crystal, symmetry, case, theory, DFT-HSE06 adsorption energy of atomic hydrogen [eV]
Ti₂CO, I4₁/amd, (100) surface, the study of adsorption in HSE06 (starting from r2SCAN's structures), -0.13